Calculated properties

[HSE06 on r2SCAN geometries] SiC (silicon carbide) (F-43m, #216), Al_Si at the perfect screw dislocation, Burgers vector 1/2⟨110⟩, line along ⟨110⟩, core structure: glide set, reconstructed with a double period, one defect per 12.3 Å of line (remark: not checked against measurements): most stable charge state (at the core, Fermi level at mid-gap) = -1 e, most stable charge state (in the bulk, Fermi level at mid-gap) = -1 e, transition level above the bulk valence band (+1/-1, at the core) = 0.95 eV
[HSE06 at r2SCAN's lattice] GaAs (gallium arsenide), zinc–nitrogen complex (Zn_Ga–N_As), charge -1, C3v symmetry, local vibrational mode: the highest of 2, 2-fold degenerate: harmonic wavenumber (64-site cell, one k-point) = 507 cm-1
[G0W0@ωB97X-D3(BJ)//ωB97X-D3(BJ)] gaseous NClBr2, name: dibromochloroamine: binding energy of occupied level 1 (counted from the highest, with levels of like energy grouped) = 10.0 eV, binding energy of occupied level 2 (counted from the highest, with levels of like energy grouped) = 10.8 eV, binding energy of occupied level 3 (counted from the highest, with levels of like energy grouped) = 11.2 eV, binding energy of occupied level 4 (counted from the highest, with levels of like energy grouped) = 11.5 eV, binding energy of occupied level 5 (counted from the highest, with levels of like energy grouped) = 12.4 eV, binding energy of occupied level 6 (counted from the highest, with levels of like energy grouped) = 12.5 eV
[CCSD(T)//ωB97X-D3(BJ)] gas-phase dissociative ionization e⁻ + c-C4H3F5 → C4H3F4 (SMILES F[C]1CC(F)C1(F)F) + F⁺ + 2 e⁻, parent molecule: 1,1,2,2,3-pentafluorocyclobutane: thermochemical threshold energy at 0 K = 22.42 eV
[LAK on r2SCAN geometries] GaAs (F-43m) with Hf on 1.56% of the Ga sites (3.4×10²⁰ cm⁻³), periodic array of neutral dopants, at the undoped r2SCAN lattice, no spin-orbit coupling (remark: not checked against measurements): calculated band gap of the undoped host = 1.416 eV
[PBEsol ΔSCF on r2SCAN+rVV10 geometries] bare (110)-oriented molybdenum surface, Cl atom (bonded to W) of intact adsorbed WCl5, coverage = 0.89/nm2 (remark: its lab check passed, but had no case like this; at best metastable, as a reacted form is lower; a charge-transfer final state, so the main line may lie higher): core-level Cl 2p3/2 binding energy (from the Fermi level, calibrated to one measured line) = 197.41 eV
[LDA on r2SCAN+rVV10 geometries] a shorted capacitor of polar (Pca21) HfO2 (111) between Ru(0001) electrodes, 6 cation planes thick, hcp Ru strained to fit the film, abrupt single-domain model, polarization counted from cubic fluorite, with 1/2 F added for each outermost cation at its top interface, polarized toward the top interface (remark: the same calculation in HSE06 missed its lab check): electron barrier (interface that the polarization points away from) = 1.81 eV, electron barrier (interface that the polarization points toward) = 1.88 eV, hole barrier (interface that the polarization points away from) = 2.53 eV, hole barrier (interface that the polarization points toward) = 2.47 eV
[r2SCAN+rVV10] amorphous MgSiO3, one N2 molecule (remark: not checked against measurements; a learned potential made the glass; in some cells a lower path may be missing, or the top is approximate, as no saddle converged, or counted from a lower form of the glass, or one of the path's saddles is unconfirmed, so the barrier may be too low): barrier to permeation (highest point of the easiest path through the glass, relative to the free gas, median over 5 cells) = 2.99 eV, barrier to permeation with zero-point energy (highest point of the easiest path through the glass, relative to the free gas, median over 5 cells) = 3.07 eV, barrier to diffusion (highest point of the easiest path through the glass, relative to the lowest site, median over 5 cells) = 3.18 eV, barrier to diffusion with zero-point energy (highest point of the easiest path through the glass, relative to the lowest site, median over 5 cells) = 3.21 eV
[r2SCAN + T-matrix] AlN (aluminum nitride), interstitial nickel, net charge: +2, number of unpaired electrons: 2 (remark: not checked against measurements; the defect's scattering is probably a little low; a charged defect's resonance can depend on the cell's size; leaves out scattering by the defect's spin or reorientation): lowest resonant phonon-scattering frequency (sharp or broad, from the scattering phase shifts) = 5.4 THz
[harmonic transition-state theory on optB88-vdW//rev-vdW-DF2] the reaction SiH3CH3* → SiH2CH3* + H* on Si-terminated TaSi2(10-12) precovered with 9.2 Cl per nm², 1.53 nm² cell (remark: the same calculation in rev-vdW-DF2 missed its lab check on clean surfaces' barriers; the layer has a lower arrangement that the search missed; the surface itself rearranges; the layer rearranges into a higher form than its reference, and a lower one may exist; may include a further rebuilding of the surface; the layer is metastable): log10 of the reaction probability per collision from the gas (300 °C, if the layer doesn't block it) = -11.2
[ωB97M-V//ωB97X-D3(BJ)] insertion channel of the gas-phase SiF2 + RhH(CO)4 reaction leading to Rh(SiHF2)(CO)4: Eckart tunneling factor at the highest transition state (100 °C) = 1.1, Eckart tunneling factor at the highest transition state (200 °C) = 1, Eckart tunneling factor at the highest transition state (300 °C) = 1, Eckart tunneling factor at the highest transition state (400 °C) = 1
[rev-vdW-DF2] CH3CH2O/Ir(111) with 1.9 EtCp nm⁻² preadsorbed, supercell area of 1.61 nm² (remark: this method missed its lab check on clean surfaces): formation energy (against CH4(g), H2O(g) and H2(g)) = 1.52 eV
[r2SCAN] IrSi (iridium monosilicide) (Pnma, #62), bound Cl–vacancy pair, with the vacancy on the Si site,, 6 Ir and 2 Si around the chlorine atom: shortest Cl-Ir distance = 2.42 Å, shortest Cl-Si distance = 2.92 Å, distance of Cl from the nearest ideal Si site (a vacated one) = 0.17 Å
[HSE06 on r2SCAN geometries] amorphous Ga-Zn mixed oxide with a molar Ga-to-Zn ratio of 2:1, O atom (bonded to 1 Ga and 2 Zn; 3.98 Å from the defect) at an O vacancy holding two H (charge +2; as one H on metal and a hydroxyl; the missing O was bonded to 2 Ga and 2 Zn; nearest metals Ga at 1.9 Å, Zn at 1.9 Å, Ga at 2.4 Å, Zn at 2.5 Å and Zn at 3.3 Å) (remark: such values missed their lab check; a learned potential made the glass): quadrupole coupling C_Q of ¹⁷O = -3.48 MHz
[HSE06 ΔSCF on r2SCAN+rVV10 geometries] bare (010) face of beta-Ga2O3, C atom (in C3H9Si; bonded to 3 H and Si; one of 3 alike) of reacted SiMe3Cl (split into C3H9Si (on O) and Cl (on Ga)), coverage = 0.73/nm2 (remark: not checked against measurements; the surface is metastable, as it has a lower form; other products may be lower): core-level C 1s binding-energy shift (relative to C bonded to 3 H and Si in gaseous SiMe3Cl) = -0.31 eV
[rev-vdW-DF2] SiH3Cl on Si-terminated C54 TiSi2(111) with 15.4 preadsorbed F atoms per nm², supercell area of 1.36 nm² (remark: the surface itself rearranges; the layer rearranges into a lower form than its reference; the layer has a lower arrangement that the search missed; may include a further rebuilding of the surface): Si-H bond length within the adsorbate = 1.49 Å, Si-Cl bond length within the adsorbate = 2.07 Å
[PBEsol] cluster of 4 gold atoms on an octahedrally coordinated (1T) PtSe2 monolayer, no reaction with the surface (remark: the same calculation in r2SCAN+rVV10 missed its lab check): energy of the heaped or upright form less the flat-lying form = -0.34 eV
[TASK on r2SCAN geometries] GaAlAs2 in the P-4m2 structure with 6.25% substitution of Ga by Cd (6.8×10²⁰ cm⁻³), ordered alloy, neutral dopants in a periodic supercell, undoped r2SCAN lattice parameters, without SOC (remark: the same calculation in HSE06 missed its lab check): calculated change in the band gap on doping (between the host-like band edges) = -0.053 eV
[rev-vdW-DF2] the reaction cyclo[CCHCHCHCHCH]* → CHCHCHCHCHC* on Co(0001): C-C distance in the transition state (breaking bond) = 1.88 Å, magnitude of the transition state's imaginary frequency (rigid slab) = 364 cm-1, net Bader charge on the adsorbate in the transition state = -0.87 e, zero-point correction to the forward barrier = -0.06 eV
[ωB97M-V//ωB97X-D3(BJ)] the gas-phase dissociative electron attachment e⁻ + Co(acac)(CO) → Co(CO)⁻ + acac, acac: acetylacetonato (remark: not checked against measurements; spin-contaminated): thermochemical threshold energy at 0 K = 3.90 eV
[r2SCAN-D4//ωB97X-D3(BJ)] gaseous TaS, name: tantalum monosulfide (remark: not checked against measurements; includes a large, rough spin-orbit shift; a ground state's spin is unsure; this method's vertical and adiabatic electronic energies are in an impossible order, so at least one is poor): adiabatic electron affinity = 1.37 eV
[HSE06] interstitial H near the interface of Al2O3 on Ge(001), 4.6 Å into the amorphous Al2O3 from interface 1, the upper (001) face of Ge against Al2O3, bonded to 1 O at charge +1, bonded to 2 Al at charge -1 (remark: one site in one model; one charge is only metastable; includes a wider rearrangement of the stack; this method missed its lab check; includes rebonding): mass-weighted displacement ΔQ between the charge states (+1/-1) = 12.4 amu^½ Å
[r2SCAN ΔSCF] amorphous oxide with a metal composition of In:Ga:Zn = 4:1:1, O atom (neighbours In at 2.19 Å (which has 5 O), In at 2.25 Å (5 O), In at 2.29 Å (5 O), In at 2.32 Å (6 O); 1.68 Å from the defect) at an O vacancy (charge +2; the missing O was bonded to 4 In; nearest metals In at 2.0 Å, In at 2.3 Å, In at 2.5 Å, In at 2.6 Å and In at 3.1 Å) (remark: not checked against measurements; a learned potential made the glass; includes a lasting rearrangement of the glass; without the cell's charged background, about 0.2 eV higher per unit of positive charge): core-level O 1s binding-energy shift (relative to its element's mean in the defect-free film) = 0.12 eV
[RPBE on r2SCAN geometries] MoSi2 (molybdenum disilicide) (I4/mmm, #139), vacancy-assisted bismuth migration, substitutional on the Si site, paired with a Si vacancy, chemical potentials limited by the elemental phases or spontaneous vacancy formation, competing compounds neglected (remark: the same calculation in r2SCAN missed its lab check; may not be converged with the cell's size; diffusion in real samples may be far faster): activation energy of diffusion with equilibrium vacancies (Mo-rich) = 1.34 eV, activation energy of diffusion with equilibrium vacancies (Si-rich) = 2.03 eV
[rev-vdW-DF2] bare Ru(0001), band of the Zn-C stretch of CH2 bonded to C and Zn (one mode per cell) at the reacting site after the step ZnEt2 → ZnEt* + Et*, 1.0 nm² cell (remark: such values missed their lab check in r2SCAN+rVV10; the product may have lower forms): harmonic wavenumber = 494 cm-1
[LAK ΔSCF on r2SCAN geometries] amorphous Ga-Zn oxide (Ga:Zn = 1:5), Zn atom (neighbours O at 1.90, 1.92, 1.96 and 2.38 Å; nearest metal Zn at 2.58 Å; 2.24 Å from the defect) at an O vacancy (charge +2; the missing O was bonded to 4 Zn; nearest metals Zn at 1.6 Å, Zn at 1.9 Å, Zn at 2.2 Å, Zn at 2.5 Å and Zn at 3.1 Å) (remark: not checked against measurements; a learned potential made the glass; includes a lasting rearrangement of the glass; without the cell's charged background, about 0.2 eV higher per unit of positive charge): core-level Zn 2p binding-energy shift (relative to its element's mean in the defect-free film) = 0.63 eV
[LDA on r2SCAN+rVV10 geometries] W impurity replacing Hf at the 180° DW on (100) in the polar o-phase (Pca2_1) of HfO2, tetragonal mode preserved across the wall, polar layers in registry, charge state +2, defect at (0, 0, 0) in the nonpolar parent cell, one defect per 51 Å² of wall, wall motion with O remaining inside its cation tetrahedron (remark: not checked against measurements; depends on the cell's width): barrier for the same area of wall without the defect = 0.316 eV
[HSE06 on r2SCAN geometries] amorphous oxide with a metal composition of In:Ga:Zn = 3:1:1, O atom (bonded to 1 In, 1 Ga and 1 Zn; 2.79 Å from the defect) at an O vacancy (charge 0; the missing O was bonded to 2 In and 2 Zn; nearest metals In at 1.6 Å, In at 1.8 Å, Zn at 2.3 Å, Zn at 2.5 Å and Zn at 3.2 Å) (remark: such values missed their lab check; a learned potential made the glass; includes a lasting rearrangement of the glass): quadrupole coupling C_Q of ¹⁷O = 5.66 MHz
[r2SCAN molecular dynamics] bare (10-10) surface of wurtzite ZnO, recoil ejection of Zn from the surface, outward normal impulse on the zinc atom, bound to the surface via 4 oxygen neighbors and recessed 0.84 Å from the highest atom, recoil energy 14.72 eV, one trajectory in a 1.34 nm² cell at 0 K: gain in potential energy (at 8.18 fs) = 0.59 eV, gain in potential energy (at 16.66 fs) = 1.21 eV, gain in potential energy (at 23.97 fs) = 2.15 eV, gain in potential energy (at 33.31 fs) = 3.60 eV, gain in potential energy (at 41.88 fs) = 5.14 eV, gain in potential energy (at 53.62 fs) = 7.15 eV
[r2SCAN] cubic boron arsenide, boron-site bismuth, global-minimum configuration found for each charge state (remark: not checked against measurements): relaxation volume (charge +1, Fermi level at the valence band top) = 29.6 Å³, relaxation volume (charge +1, Fermi level at the conduction band bottom) = 28.5 Å³, slope of the formation energy with tensile biaxial strain in the (001) plane (charge +1, Fermi level at the valence band top) = -400 meV/%, slope of the formation energy with tensile strain under uniaxial stress along [110] (charge +1, Fermi level at the valence band top) = -197 meV/%
[HSE06] alpha-quartz silica (P3221, #154), hafnium–hafnium complex (Hf_Si–Hf_Si), charge -1, spin 1/2, about C1 symmetry, nucleus: O with 2 Si at 1.61 to 1.62 Å, 3.57 Å from the atom with the most spin: principal ¹⁷O hyperfine value (smallest in size) = -15.4 MHz, principal ¹⁷O hyperfine value (middle in size) = -15.4 MHz, principal ¹⁷O hyperfine value (largest in size) = -19.0 MHz, core-polarization part of the isotropic ¹⁷O hyperfine coupling = 0.50 MHz
[binary-encounter-Bethe (BEB) theory on G0W0 levels//ωB97X-D3(BJ)] gaseous FCN, name: cyanogen fluoride (remark: this method missed its lab check): peak total electron-impact ionization cross section = 4.20 Å²